Relaxed structures from a DFT study of interstitial Mn at the Lomer edge dislocation in Si (Fd-3m)

They can include metastable forms and reference structures, such as a clean host or a free molecule. Learned potentials proposed many of the starting structures, and made any amorphous part.

The defect in the dipole's cell (MnSi560, charge -1, net moment 2 μB), relaxed in r2SCAN:
561
Lattice="19.118 -19.3038 -1.9265 19.1181 19.3038 1.9234 0 0 15.3992" pbc="T T T"
Si 19.217 -17.244 0
Si 21.231 -15.859 -0.001
Si 17.403 -15.84 0
Si 15.891 -11.694 -0.002
Si 19.633 -11.739 -0.002
Si 23.479 -11.721 -0.002
Si 12.126 -11.571 -0.001
Si 14.048 -10.305 -0.001
Si 17.78 -10.328 -0.002
Si 21.555 -10.342 -0.003
Si 25.457 -10.35 -0.002
Si 8.285 -6.48 0
Si 12.119 -6.479 -0.001
Si 15.824 -6.316 -0.001
Si 19.522 -6.2 -0.002
Si 23.387 -6.169 -0.003
Si 31.385 -6.111 -0.002
Si 27.389 -5.996 -0.002
Si 10.201 -5.241 0
Si 6.506 -5.027 0
Si 13.898 -5.026 -0.001
Si 17.57 -4.815 -0.002
Si 21.377 -4.801 -0.002
Si 33.416 -4.755 -0.002
Si 25.268 -4.731 -0.003
Si 29.481 -4.672 -0.003
Mn 28.538 -1.829 -0.002
Si 9.008 -1.245 -0.001
Si 11.387 -1.244 0
Si 5.432 -0.761 0
Si 14.957 -0.761 -0.001
Si 1.573 -0.705 0
Si 18.794 -0.703 -0.001
Si 22.62 -0.658 -0.002
Si 35.954 -0.665 -0.003
Si 32.052 -0.56 -0.003
Si 26.279 -0.369 -0.003
Si 26.748 -1.768 1.821
Si 18.874 -18.589 1.926
Si 17.588 -14.486 1.925
Si 21.407 -14.488 1.924
Si 19.538 -13.105 1.924
Si 23.407 -13.124 1.923
Si 15.818 -13.013 1.919
Si 10.199 -9.023 1.925
Si 14.05 -9.02 1.925
Si 17.781 -8.992 1.924
Si 21.552 -8.953 1.924
Si 25.458 -8.91 1.92
Si 29.323 -8.907 1.922
Si 8.27 -7.755 1.925
Si 12.128 -7.755 1.925
Si 15.892 -7.63 1.925
Si 19.623 -7.566 1.924
Si 23.467 -7.563 1.923
Si 27.389 -7.455 1.914
Si 10.199 -3.995 1.925
Si 6.599 -3.726 1.925
Si 13.8 -3.725 1.925
Si 17.36 -3.461 1.923
Si 21.145 -3.433 1.92
Si 33.607 -3.363 1.923
Si 25.018 -3.329 1.902
Si 29.609 -3.147 1.851
Si 8.514 -2.478 1.925
Si 11.883 -2.478 1.925
Si 5.012 -2.096 1.926
Si 15.386 -2.095 1.923
Si 19.154 -2.047 1.923
Si 22.962 -2.014 1.922
Si 35.658 -2.023 1.923
Si 31.753 -1.93 1.917
Si 7.95 1.903 1.925
Si 12.438 1.903 1.925
Si 3.955 2.029 1.925
Si 16.421 2.034 1.926
Si 20.264 2.069 1.929
Si 34.54 2.1 1.926
Si 30.975 2.428 1.911
Si 27.606 2.451 1.921
Si 10.196 3.123 1.925
Si 6.057 3.353 1.925
Si 14.329 3.354 1.926
Si 18.262 3.447 1.927
Si 22.046 3.511 1.944
Si 25.683 3.709 1.921
Si 32.904 3.685 1.912
Si 29.3 3.963 1.913
Si 8.264 7.5 1.924
Si 12.131 7.496 1.925
Si 16.036 7.574 1.925
Si 19.871 7.572 1.927
Si 23.613 7.617 1.924
Si 27.382 7.734 1.923
Si 10.201 8.944 1.925
Si 14.065 8.939 1.925
Si 17.954 8.963 1.925
Si 21.726 8.981 1.924
Si 25.46 9.001 1.924
Si 29.314 9 1.922
Si 23.701 12.986 1.924
Si 16.166 13.12 1.924
Si 20.01 13.101 1.924
Si 18.158 14.494 1.924
Si 21.956 14.486 1.924
Si 24.007 2.168 1.971
Si 19.216 -17.244 3.85
Si 21.231 -15.859 3.849
Si 17.402 -15.843 3.849
Si 15.889 -11.698 3.846
Si 19.633 -11.739 3.849
Si 23.48 -11.719 3.847
Si 12.125 -11.577 3.848
Si 14.047 -10.308 3.848
Si 17.778 -10.331 3.848
Si 21.555 -10.342 3.848
Si 25.458 -10.347 3.846
Si 12.119 -6.479 3.85
Si 19.524 -6.199 3.849
Si 23.39 -6.156 3.843
Si 27.356 -5.99 3.822
Si 31.294 -6.018 3.84
Si 10.2 -5.241 3.85
Si 13.899 -5.027 3.85
Si 17.573 -4.817 3.848
Si 21.38 -4.8 3.845
Si 25.271 -4.713 3.831
Si 33.374 -4.74 3.85
Si 29.341 -4.53 3.82
Si 9.01 -1.244 3.85
Si 14.969 -0.761 3.85
Si 32.003 -0.555 3.845
Si 26.596 -0.526 3.828
Si 34.123 0.763 3.849
Si 28.106 1.218 3.843
Si 30.496 1.201 3.841
Si 6.18 4.752 3.85
Si 25.605 5.012 3.847
Si 33.006 4.996 3.838
Si 29.309 5.212 3.841
Si 8.239 6.053 3.85
Si 23.675 6.303 3.848
Si 27.392 6.456 3.847
Si 31.228 6.452 3.844
Si 25.466 10.284 3.85
Si 23.625 11.674 3.85
Si 22.153 15.841 3.85
Si 18.361 15.862 3.85
Si 20.355 17.253 3.849
Si 8.283 -6.479 3.851
Si 15.825 -6.316 3.85
Si 6.502 -5.027 3.851
Si 11.39 -1.243 3.851
Si 5.428 -0.762 3.851
Si 1.565 -0.705 3.852
Si 18.823 -0.706 3.851
Si 22.678 -0.665 3.852
Si 35.937 -0.665 3.85
Si 7.559 0.551 3.85
Si 12.838 0.554 3.85
Si 3.623 0.674 3.851
Si 16.768 0.682 3.85
Si 20.625 0.723 3.85
Si 24.473 0.785 3.856
Si 10.195 4.587 3.85
Si 14.208 4.752 3.852
Si 18.094 4.815 3.853
Si 21.891 4.845 3.868
Si 12.154 6.052 3.851
Si 16.101 6.176 3.852
Si 19.949 6.216 3.859
Si 17.969 10.347 3.854
Si 21.736 10.314 3.851
Si 14.083 10.358 3.862
Si 16.059 11.731 3.855
Si 19.896 11.738 3.851
Si 12.171 11.803 3.866
Si 18.866 -18.59 5.773
Si 17.589 -14.487 5.773
Si 21.409 -14.487 5.773
Si 19.539 -13.105 5.773
Si 23.408 -13.121 5.773
Si 15.821 -13.01 5.774
Si 10.199 -9.024 5.775
Si 14.049 -9.023 5.774
Si 17.779 -8.994 5.774
Si 21.555 -8.949 5.772
Si 25.458 -8.905 5.766
Si 29.314 -8.897 5.768
Si 8.27 -7.755 5.775
Si 12.128 -7.755 5.774
Si 15.891 -7.631 5.774
Si 19.623 -7.567 5.773
Si 23.469 -7.556 5.769
Si 27.384 -7.442 5.76
Si 10.2 -3.994 5.774
Si 6.593 -3.724 5.775
Si 13.809 -3.724 5.774
Si 17.385 -3.46 5.773
Si 21.201 -3.432 5.772
Si 25.146 -3.333 5.767
Si 33.484 -3.34 5.773
Si 29.314 -3.085 5.761
Si 8.512 -2.478 5.774
Si 11.888 -2.478 5.775
Si 5 -2.097 5.775
Si 15.402 -2.097 5.773
Si 19.191 -2.051 5.773
Si 23.041 -2.018 5.772
Si 35.59 -2.019 5.773
Si 27.037 -1.884 5.753
Si 31.586 -1.895 5.771
Si 7.95 1.903 5.775
Si 12.443 1.903 5.776
Si 3.954 2.029 5.776
Si 16.431 2.031 5.776
Si 20.281 2.062 5.776
Si 24.068 2.109 5.78
Si 34.536 2.097 5.773
Si 30.996 2.448 5.764
Si 27.615 2.458 5.768
Si 10.198 3.123 5.776
Si 6.057 3.353 5.775
Si 14.334 3.353 5.776
Si 18.274 3.443 5.776
Si 22.088 3.471 5.778
Si 25.692 3.707 5.771
Si 32.918 3.699 5.768
Si 29.309 3.968 5.767
Si 8.263 7.502 5.774
Si 12.13 7.498 5.776
Si 16.038 7.571 5.781
Si 19.87 7.575 5.782
Si 23.617 7.615 5.774
Si 27.386 7.73 5.774
Si 10.199 8.947 5.774
Si 14.067 8.933 5.784
Si 17.953 8.964 5.781
Si 21.729 8.979 5.775
Si 25.464 8.998 5.774
Si 29.315 8.998 5.773
Si 23.695 12.988 5.775
Si 16.137 13.134 5.779
Si 19.997 13.105 5.776
Si 18.139 14.497 5.775
Si 21.947 14.486 5.774
Si 19.216 -17.244 7.697
Si 21.231 -15.859 7.697
Si 17.402 -15.843 7.697
Si 15.889 -11.698 7.701
Si 19.635 -11.737 7.697
Si 23.482 -11.715 7.697
Si 12.125 -11.577 7.7
Si 14.047 -10.309 7.699
Si 17.778 -10.331 7.7
Si 21.556 -10.338 7.697
Si 25.46 -10.339 7.697
Si 8.281 -6.478 7.699
Si 12.119 -6.478 7.699
Si 15.827 -6.315 7.698
Si 19.528 -6.198 7.697
Si 23.393 -6.158 7.697
Si 27.351 -6.011 7.697
Si 31.279 -6.018 7.698
Si 10.2 -5.241 7.699
Si 6.5 -5.027 7.699
Si 13.9 -5.027 7.699
Si 17.577 -4.817 7.697
Si 21.388 -4.802 7.697
Si 25.282 -4.725 7.697
Si 33.35 -4.735 7.698
Si 29.314 -4.547 7.697
Si 9.01 -1.243 7.699
Si 11.392 -1.243 7.699
Si 5.425 -0.763 7.7
Si 14.975 -0.763 7.698
Si 1.558 -0.706 7.7
Si 18.835 -0.709 7.698
Si 22.701 -0.67 7.697
Si 35.922 -0.665 7.697
Si 26.642 -0.548 7.697
Si 31.976 -0.547 7.697
Si 7.557 0.55 7.699
Si 12.842 0.552 7.699
Si 3.619 0.673 7.7
Si 16.776 0.679 7.699
Si 20.641 0.716 7.698
Si 24.504 0.77 7.698
Si 34.111 0.763 7.697
Si 28.113 1.229 7.697
Si 30.498 1.226 7.698
Si 10.195 4.588 7.7
Si 6.181 4.754 7.7
Si 14.209 4.752 7.701
Si 18.099 4.811 7.701
Si 21.908 4.825 7.699
Si 25.606 5.008 7.698
Si 33.013 5.001 7.697
Si 29.313 5.211 7.697
Si 8.239 6.055 7.7
Si 12.154 6.054 7.701
Si 16.105 6.173 7.703
Si 19.962 6.203 7.7
Si 23.678 6.3 7.698
Si 27.394 6.452 7.698
Si 31.231 6.452 7.697
Si 21.734 10.315 7.699
Si 25.466 10.284 7.699
Si 14.062 10.383 7.7
Si 17.96 10.355 7.702
Si 16.048 11.739 7.703
Si 19.891 11.739 7.7
Si 23.624 11.674 7.699
Si 12.141 11.842 7.696
Si 22.133 15.844 7.699
Si 18.312 15.869 7.7
Si 20.327 17.253 7.699
Si 18.874 -18.589 9.621
Si 17.588 -14.486 9.621
Si 21.408 -14.487 9.622
Si 19.538 -13.105 9.621
Si 23.408 -13.121 9.621
Si 15.818 -13.013 9.628
Si 10.198 -9.023 9.623
Si 14.05 -9.02 9.623
Si 17.781 -8.992 9.623
Si 21.555 -8.949 9.623
Si 25.458 -8.905 9.628
Si 29.315 -8.898 9.627
Si 8.269 -7.755 9.623
Si 12.128 -7.755 9.623
Si 15.892 -7.63 9.623
Si 19.624 -7.566 9.622
Si 23.469 -7.556 9.625
Si 27.384 -7.442 9.635
Si 10.2 -3.994 9.624
Si 6.593 -3.724 9.624
Si 13.809 -3.724 9.623
Si 17.384 -3.46 9.622
Si 21.201 -3.433 9.622
Si 25.146 -3.332 9.626
Si 33.484 -3.34 9.623
Si 29.315 -3.085 9.634
Si 8.512 -2.478 9.623
Si 11.888 -2.478 9.624
Si 5 -2.097 9.624
Si 15.402 -2.097 9.623
Si 19.191 -2.051 9.624
Si 23.041 -2.018 9.623
Si 35.59 -2.019 9.621
Si 27.037 -1.884 9.641
Si 31.586 -1.895 9.624
Si 7.95 1.903 9.623
Si 12.443 1.902 9.623
Si 3.954 2.029 9.624
Si 16.431 2.031 9.622
Si 20.282 2.06 9.621
Si 24.068 2.109 9.616
Si 34.536 2.096 9.62
Si 30.996 2.448 9.631
Si 27.615 2.458 9.626
Si 10.197 3.123 9.623
Si 6.056 3.353 9.623
Si 14.334 3.352 9.624
Si 18.276 3.44 9.623
Si 22.089 3.47 9.619
Si 25.692 3.706 9.624
Si 32.918 3.699 9.626
Si 29.309 3.967 9.627
Si 8.263 7.506 9.624
Si 12.126 7.504 9.624
Si 16.031 7.579 9.623
Si 19.868 7.575 9.617
Si 23.616 7.615 9.622
Si 27.385 7.73 9.622
Si 14.057 8.948 9.624
Si 10.196 8.957 9.624
Si 17.951 8.964 9.621
Si 21.728 8.978 9.622
Si 25.463 8.998 9.622
Si 29.315 8.998 9.622
Si 23.691 12.989 9.623
Si 16.122 13.142 9.625
Si 19.989 13.108 9.623
Si 18.127 14.498 9.624
Si 21.941 14.486 9.623
Si 19.217 -17.244 11.546
Si 21.232 -15.859 11.546
Si 17.403 -15.84 11.546
Si 15.891 -11.694 11.549
Si 19.633 -11.739 11.547
Si 23.48 -11.719 11.547
Si 12.126 -11.572 11.548
Si 14.048 -10.305 11.548
Si 17.78 -10.329 11.548
Si 21.555 -10.342 11.546
Si 25.458 -10.348 11.549
Si 8.282 -6.479 11.548
Si 12.118 -6.478 11.548
Si 15.825 -6.316 11.547
Si 19.524 -6.198 11.546
Si 10.2 -5.241 11.548
Si 6.502 -5.027 11.548
Si 13.899 -5.026 11.548
Si 17.573 -4.816 11.548
Si 33.375 -4.741 11.545
Si 9.01 -1.244 11.548
Si 11.39 -1.243 11.548
Si 5.428 -0.762 11.548
Si 14.969 -0.762 11.547
Si 1.565 -0.706 11.547
Si 18.823 -0.706 11.546
Si 22.678 -0.666 11.544
Si 35.937 -0.666 11.544
Si 32.003 -0.555 11.549
Si 7.559 0.55 11.548
Si 12.838 0.553 11.548
Si 3.623 0.674 11.548
Si 16.768 0.682 11.547
Si 20.626 0.722 11.547
Si 24.473 0.785 11.54
Si 34.124 0.763 11.544
Si 10.194 4.587 11.547
Si 6.181 4.754 11.548
Si 14.206 4.752 11.547
Si 18.095 4.813 11.544
Si 21.892 4.844 11.529
Si 25.605 5.011 11.548
Si 8.238 6.055 11.547
Si 12.152 6.054 11.546
Si 16.102 6.174 11.544
Si 19.95 6.215 11.539
Si 23.676 6.302 11.547
Si 27.392 6.456 11.549
Si 21.732 10.315 11.546
Si 25.465 10.285 11.546
Si 14.062 10.382 11.549
Si 17.962 10.35 11.546
Si 16.049 11.736 11.545
Si 19.89 11.738 11.546
Si 23.623 11.674 11.546
Si 22.133 15.843 11.548
Si 18.312 15.869 11.548
Si 20.327 17.253 11.547
Si 23.39 -6.156 11.551
Si 27.357 -5.99 11.572
Si 31.295 -6.019 11.555
Si 21.38 -4.799 11.55
Si 25.272 -4.713 11.562
Si 29.341 -4.53 11.575
Si 26.596 -0.526 11.566
Si 28.107 1.218 11.551
Si 30.496 1.201 11.554
Si 33.007 4.995 11.556
Si 29.309 5.212 11.554
Si 31.228 6.451 11.55
Si 12.141 11.841 11.552
Si 24.007 2.167 13.425
Si 18.883 -18.587 13.473
Si 17.588 -14.487 13.473
Si 21.407 -14.489 13.472
Si 19.538 -13.106 13.472
Si 23.407 -13.124 13.472
Si 15.82 -13.01 13.473
Si 10.199 -9.022 13.473
Si 14.05 -9.019 13.473
Si 17.781 -8.991 13.472
Si 21.552 -8.953 13.471
Si 25.458 -8.911 13.474
Si 29.323 -8.908 13.473
Si 8.269 -7.754 13.474
Si 12.128 -7.754 13.473
Si 15.892 -7.629 13.473
Si 19.624 -7.566 13.472
Si 23.467 -7.563 13.471
Si 27.389 -7.455 13.481
Si 10.199 -3.995 13.474
Si 6.599 -3.727 13.473
Si 13.8 -3.725 13.473
Si 17.36 -3.461 13.472
Si 21.145 -3.433 13.474
Si 33.607 -3.364 13.472
Si 25.018 -3.33 13.492
Si 29.608 -3.146 13.544
Si 8.514 -2.478 13.473
Si 11.883 -2.478 13.474
Si 5.011 -2.096 13.474
Si 15.386 -2.095 13.473
Si 19.154 -2.047 13.474
Si 22.963 -2.014 13.475
Si 35.658 -2.023 13.471
Si 31.754 -1.93 13.477
Si 7.95 1.903 13.473
Si 12.438 1.903 13.472
Si 3.955 2.029 13.473
Si 16.42 2.034 13.471
Si 20.264 2.069 13.468
Si 34.54 2.1 13.468
Si 30.975 2.429 13.485
Si 27.607 2.451 13.473
Si 10.196 3.124 13.472
Si 6.057 3.353 13.473
Si 14.328 3.355 13.472
Si 18.262 3.447 13.471
Si 22.047 3.51 13.454
Si 25.683 3.709 13.474
Si 32.904 3.685 13.482
Si 29.3 3.963 13.482
Si 8.263 7.501 13.473
Si 12.13 7.497 13.472
Si 16.038 7.57 13.468
Si 19.871 7.571 13.469
Si 23.613 7.617 13.471
Si 27.382 7.734 13.472
Si 10.199 8.947 13.474
Si 14.067 8.933 13.464
Si 17.955 8.961 13.47
Si 21.726 8.98 13.471
Si 25.46 9 13.472
Si 29.314 9 13.472
Si 23.695 12.987 13.471
Si 16.138 13.132 13.469
Si 19.997 13.104 13.471
Si 18.139 14.497 13.472
Si 21.947 14.486 13.472
Si 26.749 -1.769 13.573
Si 7.56 0.551 15.399
Si 12.831 0.555 15.399
Si 3.628 0.675 15.399
Si 16.751 0.686 15.398
Si 20.589 0.73 15.398
Si 34.147 0.773 15.396
Si 24.285 0.933 15.398
Si 28.049 1.183 15.397
Si 30.478 1.152 15.397
Si 10.195 4.586 15.398
Si 6.18 4.752 15.398
Si 14.207 4.751 15.399
Si 18.093 4.814 15.398
Si 21.895 4.839 15.398
Si 25.598 5.014 15.397
Si 33.009 5.001 15.397
Si 29.308 5.222 15.397
Si 8.239 6.053 15.398
Si 12.154 6.052 15.398
Si 16.101 6.176 15.398
Si 19.952 6.212 15.398
Si 23.671 6.306 15.397
Si 27.386 6.458 15.397
Si 31.23 6.456 15.397
Si 17.97 10.346 15.396
Si 21.735 10.314 15.396
Si 25.465 10.285 15.397
Si 14.083 10.358 15.386
Si 16.059 11.731 15.393
Si 19.896 11.738 15.396
Si 23.625 11.675 15.397
Si 12.171 11.803 15.382
Si 22.153 15.841 15.398
Si 18.36 15.862 15.398
Si 20.355 17.253 15.397
